Computed values

At the r2SCAN level, PtAl₂ (platinum dialuminide) (Fm-3m, #225) (C1 (fluorite) structure, fully relaxed tensile deformation in the [110] direction) shows a d(Pt–Al) of the most stretched bond at tensile strain ε = 0% of 2.554 angstrom, a d(Pt–Al) of the most stretched bond at tensile strain ε = 1% of 2.562 angstrom, a d(Pt–Al) of the most stretched bond at tensile strain ε = 2.5% of 2.575 angstrom, a d(Pt–Al) of the most stretched bond at tensile strain ε = 5% of 2.602 angstrom, a d(Pt–Al) of the most stretched bond at tensile strain ε = 7.5% of 2.634 angstrom and a d(Pt–Al) of the most stretched bond at tensile strain ε = 10% of 2.670 angstrom.